a single adatom of Co on Al(111) with one quarter of its top-layer sites taken by In was studied in r2SCAN+rVV10 (remark: the adatom is metastable, as it's lower once it enters or rearranges the surface; functionals disagree on its spin; the added element's arrangement is assumed), where its distance to the nearest Al atom (at its lowest site) equals 2.34 Å, its height above the clean surface's outermost atom (at its lowest site) equals 0.33 Å and its magnitude of its Hirshfeld spin moment (at its lowest site) equals 1.49 μB.